Computed values

zinc scandium sulfide (ZnSc₂S₄) (Fd3̄m, cubic) | DFT (r2SCAN) | total (electronic + ionic) dielectric constant 15
ErLiP₄O₁₂ (C2/c, monoclinic) | DFT (r2SCAN) | total (electronic + ionic) dielectric constant 6
Mg2TaVO6 (R3) | r²SCAN+U and HSE06 | total (electronic + ionic) dielectric constant 21
vacancy-ordered double perovskite Rb₂TeI₆ (P4/mnc, tetragonal) | r²SCAN and r²SCAN+rVV10 (remark: has imaginary modes) | total (electronic + ionic) dielectric constant 10
tetragonal Na₃SbS₄ | DFT (r2SCAN) | total (electronic + ionic) dielectric constant 13
thallium erbium sulfide (TlErS₂) (R3̄m, rhombohedral) | r²SCAN and r²SCAN+rVV10 | total (electronic + ionic) dielectric constant 22
Sr3CaSe4 (P4/mmm) | r²SCAN and r²SCAN+rVV10 | total (electronic + ionic) dielectric constant 11
calcium zirconium tin oxide (Ca₂ZrSnO₆) (R3, rhombohedral) | DFT (r2SCAN) | total (electronic + ionic) dielectric constant 18
AgCuCr2O4 (P-6m2) | r²SCAN+U and HSE06 | total (electronic + ionic) dielectric constant 9
strontium manganese chromium fluoride (SrMn₂CrF₈) (Cmmm, orthorhombic) | r²SCAN+U and HSE06 | total (electronic + ionic) dielectric constant 8
CrSiTe₃ (R3̄, rhombohedral) | r²SCAN+rVV10 and PBEsol+U | total (electronic + ionic) dielectric constant 16
ErSF (P4/nmm, tetragonal) | DFT (r2SCAN) | total (electronic + ionic) dielectric constant 16
BaV₂P₄O₁₄ (P1̄, triclinic) | r²SCAN+U and HSE06 | total (electronic + ionic) dielectric constant 8
Mn₃Sb₄N₄H₁₀O₂S₈ (P1̄, triclinic) | r²SCAN+rVV10 and PBEsol+U | total (electronic + ionic) dielectric constant 14
nickel oxide (NiO₂) (P6₃mc, hexagonal) | r²SCAN+U and r²SCAN+U+rVV10 | total (electronic + ionic) dielectric constant 13
lutetium titanium oxide (Lu₂TiO₅) (Pnma, orthorhombic) | DFT (r2SCAN) | total (electronic + ionic) dielectric constant 15